Computed values

calcium sulphate (CaSO4) in #141 was studied in DFT-r2SCAN, where its splitting of the top two valence bands equals 0.03 eV.
Within DFT-r2SCAN, trimagnesium diborate (Mg3(BO3)2) in #58 is found to have a splitting of the top two valence bands of 0.00 eV.